First-principles data

Crystal, Symmetry, Functional, Result
trigonal Cd₂BaF₆, P3̄1m, r²SCAN, electron mass (in the ab plane) 0.55 m_e; electron mass (along c) 0.64 m_e
monoclinic CoNa₄O₃, Cc, r2SCAN+U, gap slope with pressure 53.8 meV/GPa; computed gap slope with log volume -2.74 eV; computed least direct gap slope with log volume -2.66 eV; log moment slope with log volume 0.01; hydrostatic bulk modulus 51.0 GPa